Simulation summary

Ag1 Ga1 O4 Zn2 (I-42m, no. 121), Co atom occupying an Ag lattice site (Co<sub>Ag</sub>), 1 out of 4
functional: optB88-vdW
remark: doubtful: the moment doesn't fit the electron count, so bands are partly filled on this k-mesh
total spin moment per cell: 2.653 Bohr magnetons
largest on-site spin moment: 2.398 Bohr magnetons

Cd1 Pb1 Rb2 (Cmcm, no. 63), neutral missing Rb atom (v<sub>Rb</sub>), supercell of 32 atoms
functional: r2SCAN+rVV10
remark: doubtful: the moment doesn't fit the electron count, so bands are partly filled on this k-mesh
total spin moment per cell: 0.750 Bohr magnetons
largest on-site spin moment: 0.137 Bohr magnetons

C2 N4 Si1 (Pn-3m, no. 224), Ge atom occupying a N lattice site (Ge<sub>N</sub>), 1 out of 16
functional: PBEsol+D3
total spin moment per cell: 1 Bohr magnetons
largest on-site spin moment: 0.170 Bohr magnetons

Mg1 Ni2 O4 (C2/m, no. 12), Ge atom occupying a Ni lattice site (Ge<sub>Ni</sub>) (site 1 of 3), 1 out of 8
functional: HSE06 hybrid DFT
total spin moment per cell: 8 Bohr magnetons
largest on-site spin moment: 1.718 Bohr magnetons

Cd4Zn3Se2Te5 (R3m), neutral Cd vacancy (next to 4 Te), 42-atom cell
functional: r2SCAN meta-GGA
remark: doubtful
total spin moment per cell: 0.222 Bohr magnetons
largest on-site spin moment: 0.045 Bohr magnetons

Mn2 N1 Ru1 Zn1 (P4/mmm, no. 123), Co atom occupying a Zn lattice site (Co<sub>Zn</sub>), 1 out of 8
functional: HISS
total spin moment per cell: 5.315 Bohr magnetons
largest on-site spin moment: 3.538 Bohr magnetons

CuSiF6 (P-1), O substituting for F (site 1 of 3), 4.17% O
functional: r2SCAN meta-GGA
remark: doubtful: the cell isn't fully relaxed
total spin moment per cell: 5 Bohr magnetons
largest on-site spin moment: 0.836 Bohr magnetons

Al1 N3 Sc1 Y1 (P3m1, no. 156), Zn atom occupying an Al lattice site (Zn<sub>Al</sub>) (site 1 of 2), 1 out of 8
functional: DFT-LDA
remark: doubtful
total spin moment per cell: 0.000 Bohr magnetons
largest on-site spin moment: 0.000 Bohr magnetons

Cl1 Sb1 Se1 (R-3m, no. 166), Ge atom occupying a Sb lattice site (Ge<sub>Sb</sub>), 1 out of 8
functional: rVV10
remark: doubtful
total spin moment per cell: 0.344 Bohr magnetons
largest on-site spin moment: 0.048 Bohr magnetons

LaZrSbO6 (P312), N substituting for O, 16.7% N
functional: GGA-PBEsol
total spin moment per cell: 1 Bohr magnetons
largest on-site spin moment: 0.672 Bohr magnetons

Sn7Ge9 (P3m1), neutral Ge vacancy (site 3 of 9), 48-atom cell
functional: GGA-PBEsol
remark: doubtful: the moment doesn't fit the electron count, so bands are partly filled on this k-mesh
total spin moment per cell: 0.527 Bohr magnetons
largest on-site spin moment: 0.040 Bohr magnetons

Cu2 O10 P2 U1 (C2/m, no. 12), Se atom occupying an O lattice site (Se<sub>O</sub>) (site 4 of 4), 1 out of 20
functional: r2SCAN meta-GGA
total spin moment per cell: 0.000 Bohr magnetons
largest on-site spin moment: 0.709 Bohr magnetons

hexagonal La2O3 (P-3m1), Ge substituting for O (6-fold site), 1 in 18
functional: GGA-PBEsol
total spin moment per cell: 2.001 Bohr magnetons

As4 Ca3 Cu2 Mg2 (P-3m1, no. 164), Sc atom occupying a Ca lattice site (Sc<sub>Ca</sub>) (9-fold site), 1 out of 9
functional: GGA-PBEsol
remark: doubtful: the moment doesn't fit the electron count, so bands are partly filled on this k-mesh
total spin moment per cell: 0.625 Bohr magnetons
largest on-site spin moment: 0.230 Bohr magnetons

Ag2 Li2 S4 Ti1 (I-42m, no. 121), Sb atom occupying a Ti lattice site (Sb<sub>Ti</sub>), 1 out of 4
functional: r2SCAN+D3(BJ)-ATM
total spin moment per cell: 1 Bohr magnetons
largest on-site spin moment: 0.147 Bohr magnetons

Hf3 S7 Se1 Zr1 (Pm, no. 6), vanadium atom occupying a Hf lattice site (site 2 of 3), 1 out of 6
functional: r2SCAN+D3(BJ)
total spin moment per cell: 1.062 Bohr magnetons
largest on-site spin moment: 1.257 Bohr magnetons

Mg1 O5 Si1 V1 (Cc, no. 9), neutral missing vanadium atom (Va<sub>V</sub>), supercell of 32 atoms
functional: GGA-PBEsol
total spin moment per cell: 1 Bohr magnetons
largest on-site spin moment: 0.414 Bohr magnetons

Ga1 In1 N4 Sc2 (R3m, no. 160), Hg atom occupying an In lattice site (Hg<sub>In</sub>), 1 out of 4
functional: GGA-PBEsol
remark: doubtful: the moment doesn't fit the electron count, so bands are partly filled on this k-mesh
total spin moment per cell: 0.881 Bohr magnetons
largest on-site spin moment: 0.127 Bohr magnetons

InAl7P6As2 (Cm), S substituting for As (site 1 of 2), 1 in 4
functional: r2SCANh
remark: doubtful
total spin moment per cell: 0.000 Bohr magnetons
largest on-site spin moment: 0.000 Bohr magnetons

Br6 Ca2 Mn1 (P-31m, no. 162), neutral interstitial Ar atom (Ar<sub>i</sub>), supercell of 27 atoms
functional: BEEF-vdW
total spin moment per cell: 15 Bohr magnetons
largest on-site spin moment: 4.442 Bohr magnetons

chalcopyrite silver aluminum selenide (I-42d, no. 122), Pd atom occupying an Ag lattice site (Pd<sub>Ag</sub>), 1 out of 10
functional: r2SCAN meta-GGA
total spin moment per cell: 1 Bohr magnetons
largest on-site spin moment: 0.574 Bohr magnetons

RbLaSiC4N8 (I-4), neutral C vacancy, 30-atom cell
functional: optB86b-vdW
total spin moment per cell: 2 Bohr magnetons
largest on-site spin moment: 0.822 Bohr magnetons

CsHS2O7 (P-1), P substituting for O (site 7 of 7), 1 in 28
functional: DFT-LDA
total spin moment per cell: 1 Bohr magnetons
largest on-site spin moment: 0.895 Bohr magnetons

barium hexaboride (Pm-3m, no. 221), Cl atom occupying a B lattice site (Cl<sub>B</sub>), doped with 2.08% chlorine
functional: GGA-PBEsol
remark: doubtful
total spin moment per cell: 0.296 Bohr magnetons
largest on-site spin moment: 0.015 Bohr magnetons